According to r2SCAN+rVV10, Mo2NaCs3S8 (P-3m1) has a density of states effective mass for electrons of 4.3 m_e, an effective DOS Nc (T = 300 K) of 2.2e+20 cm⁻³, a gap to the next-higher conduction band of 0.07 eV, a hole effective mass of 1.9 m_e, a mh* (DOS) of 4.7 m_e and a valence band effective density of states Nv at 300 K of 2.6e+20 cm⁻³.
At the r2SCAN level, Pt15Mn4Zr (P4/mmm) shows a Fermi-level DOS projected onto Zr 4d orbitals (per eV per Zr atom) of 0.31, a Fermi-level DOS projected onto Mn 3d orbitals (per eV per Mn atom) of 0.19 and a Fermi-level DOS projected onto Pt 5d orbitals (per eV per Pt atom) of 0.75.
At the r2SCAN level, Zn6MgCa12 (Im-3) shows a formation energy of -0.1 eV atom⁻¹.
At the r2SCAN level, Mg2Zr2Rh3 (R-3m) shows a nearest-neighbour Zr–Rh distance of 2.66 Å and a nearest-neighbour Mg–Rh distance of 2.70 Å.
At the r2SCAN level, NiBaN (Pnma) shows a Fermi-level DOS projected onto Ba 5d orbitals (per eV per Ba atom) of 0.044, a Fermi-level DOS projected onto Ni 3d orbitals (per eV per Ni atom) of 0.19 and a Fermi-level DOS projected onto N 2p orbitals (per eV per N atom) of 0.11.
According to r2SCAN, AuCuCa2As2 (P-6m2) has a ħω_p of 0.66 eV, a √⟨v_F²⟩ of 4.75 ×10⁵ m/s, a ρ·λ of 623 ×10⁻¹⁶ Ω m², a lowest plasma frequency ωp of 0.24 eV, a largest principal value of ωp of 0.79 eV and a ρλ product along the best axis of 456 ×10⁻¹⁶ Ω m².
According to r2SCAN, CdKRbF4 (I4mm) has an effective mass of conduction electrons within the a–b plane of 0.52 m_e and an effective mass of electrons along the crystallographic c axis of 0.59 m_e.
According to r2SCAN+rVV10, Ag3CsBr6 (P1) has a ⟨q_Bader⟩(Cs) of 0.85 e, a ⟨q_Bader⟩(Ag) of 0.61 e and a ⟨q_Bader⟩(Br) of -0.44 e.
According to r2SCAN, TaNi2B2 (Cmc21) has a maximum ρλ over the transport axes of 24.4 ×10⁻¹⁶ Ω m².
At the r2SCAN level, Ba4OF6 (P63mc) shows a Pugh ratio (K/G) of 5.17, a P-wave velocity VP of 3.32 km/s, a vt of 1.30 km/s, an average acoustic velocity of 1.48 km/s, a TD of 162 K and an amorphous limit of the lattice thermal conductivity of 0.45 W/(m·K).
According to r2SCAN+U+rVV10, CoAgRbCl4 (P21/m) has a formation energy of -1.3 eV atom⁻¹.
According to r2SCAN shifted to the HSE06 gap, CuBiS3 (Pnma) has a refractive index na at 589 nm of 3.56, an index of refraction for b-polarized light (589 nm) of 3.20 and a nc(589 nm) of 3.83.